Calculated properties

## CTi (P6$_{3}$/mmc)
r²SCAN results
N(E) within ~0.4 eV of E$_{F}$: 0.118 states/eV per atom

## MnB2 (P6/mmm), neutral O interstitial, 24-atom cell
GGA-PBE results
N(E) within ~0.4 eV of E$_{F}$: 0.334 states/eV per atom
electron spin polarization in an energy window around E$_{F}$: 0.07 %
total spin magnetic moment of the cell: 0.849 μB
largest local magnetic moment (spin contribution): 2.704 μB

## C$_{4}$MoZr$_{3}$ (R$\bar{3}$m)
GGA-PBEsol results
N(E) within ~0.4 eV of E$_{F}$: 0.269 states/eV per atom

## SiSn (Ama2), neutral interstitial H atom, supercell size: 48 atoms
GGA-PBE results
N(E) within ~0.4 eV of E$_{F}$: 0.378 states/eV per atom

## MoSi$_{4}$W (P$\bar{1}$)
rVV10 results
N(E) within ~0.4 eV of E$_{F}$: 0.133 states/eV per atom

## NbWSe4 (P-6m2), neutral Nb vacancy, 24-atom cell
GFN1-xTB (tight binding) results
N(E) within ~0.4 eV of E$_{F}$: 0.576 states/eV per atom

## Mo$_{3}$NbS$_{8}$ (P$\bar{6}$m2)
LDA results
N(E) within ~0.4 eV of E$_{F}$: 0.189 states/eV per atom

## As$_{2}$MgSn (R3m), As-site Te (next to 3 Mg and 1 Sn), 1-in-14 replacement
r2SCAN+D3(BJ) results
N(E) within ~0.4 eV of E$_{F}$: 0.119 states/eV per atom